PET-OMat-S (machine-learned potential) run on orthorhombic Hf2TiGeO8 (Pmmm, No. 47), indium dopant on a titanium site, 1 of 4 replaced finished: substitutional energy = 5.8 eV
GGA-PBEsol run on hexagonal YAuSi (P63mc, No. 186) finished: density of electronic states g(E) within roughly 0.4 eV on either side of the Fermi level = 0.458 states/eV per atom
DD-RSH-CAM run on cubic Cs2RbCrF6 (Fm-3m, No. 225) finished: calculated bandgap energy = 11.5 eV
r²SCAN run on tetragonal BaGe2As2 (P42mc, No. 105), phosphorus dopant on an arsenic site, P doping level: 12.5% finished: calculated largest energy gap near the Fermi level = 0.470 eV, calculated highest occupied to lowest unoccupied eigenvalue gap = 0.470 eV
r²SCAN run on tetragonal Ba3CaMg2 (P4/mmm, No. 123), (101) facet, film thickness 8.2 Å finished: avg. NN distance rNN = 3.683 Å, height difference between the highest and lowest nuclei in the film = 6.941 Å, minimum nearest-neighbour distance = 3.636 Å
GGA-PBEsol run on tetragonal Zr2TaSi2 (P4/mbm, No. 127) finished: heat of formation = -0.9 eV per atom
r2SCAN+rVV10 run on hexagonal Mo2AsP (P-6m2, No. 187), manganese dopant on a molybdenum site, 1 of 18 replaced (remark: doubtful: it includes the strain energy of another functional's geometry) finished: substitutional energy = 0.6 eV
GGA-PBEsol run on tetragonal Ag2CuTaTe4 (P-42m, No. 111) finished: elastic stiffness coefficient c33 = 52.02 GPa, elastic stiffness coefficient c44 = 13.59 GPa, Voigt-Reuss-Hill Poisson ratio ν_VRH = 0.269, polycrystalline P-wave velocity = 2.544 km/s, polycrystalline transverse sound velocity = 1.431 km/s, Debye temperature from elastic constants = 154.2 K
mBEEF run on monoclinic In2HfSiO7 (Cm, No. 8), (010) facet, film thickness 4.4 Å finished: electron affinity = 4.1 eV
HSE run on orthorhombic Pt2Al (Pnma, No. 62), cadmium dopant on an aluminum site, 1 of 8 replaced finished: density of electronic states g(E) within roughly 0.4 eV on either side of the Fermi level = 0.285 states/eV per atom
r2SCAN+rVV10 run on monoclinic In2Al3As5 (Cm, No. 8) finished: heat of formation = -0.5 eV per atom
GGA-PBEsol run on In2AlAs2Sb (I-4m2), (100) surface, 8.6 Å film finished: electron affinity = 4.0 eV